Q: What does r2SCAN give for Zr6CuTe2 (P-62m)?
A: The magnetization M is 0.00 μB/atom.

Task: estimate the r2SCAN result for ThPd5 (Cmmm).
Answer: magnetization M 0.00 μB/atom

Task: estimate the rev-vdW-DF2 result for rocksalt thallium bromide.
Answer: magnetization M 0.00 μB/atom

Task: estimate the r²SCAN+D4 result for α-titanium nitride bromide.
Answer: magnetization M 0.00 μB/atom

Task: estimate the r²SCAN+rVV10 result for TlRaLaBr6 (P-6).
Answer: magnetization M 0.00 μB/atom

Q: What does r2SCAN give for gallium oxide (P21)?
A: The magnetization M is 0.00 μB/atom.

Q: What does PBEsol give for Ba2Pt (P-3m1)?
A: The magnetization M is 0.00 μB/atom.

Task: estimate the r²SCAN+rVV10 result for magnesium bromide (R-3m).
Answer: magnetization M 0.00 μB/atom

Task: estimate the r²SCAN+D3 result for SrAlSiH (P-3m1).
Answer: magnetization M 0.00 μB/atom

Q: What does PBEsol give for Ca2Pt2Al (C2/c)?
A: The magnetization M is 0.00 μB/atom.

Q: What does r²SCAN+rVV10 give for Zn3InGaS5 (R3m)?
A: The magnetization M is 0.00 μB/atom.

Task: estimate the r2SCAN result for Mg2Cu2GeSi (P4/nmm).
Answer: magnetization M 0.00 μB/atom